When tetragonal Cr2CuO4 [I41/amd, no. 141] (double counting: fixed, bands: pbesol, kelvin: 600) is calculated with PBEsol+DMFT at 600 K with a fixed double counting, paramagnetic, the DMFT long-time local moment along one axis in the paramagnetic state, maximum over sites is 2.89 μB and the maximum instantaneous local moment along a single axis (DMFT) is 3.05 μB.